- HfZr2N3(10-10) surface (P-3m1, No. 164), thickness t = 11.2 Å: vdW-DF2 (remark: doubtful: it includes the strain energy of another functional's geometry) surface energy 2.17 J/m²
- Ta2Mo2AsP3 (Cm), (010) surface, 8.3 Å film: rev-vdW-DF2 (remark: doubtful: it includes the strain energy of another functional's geometry) surface energy 2.60 J/m²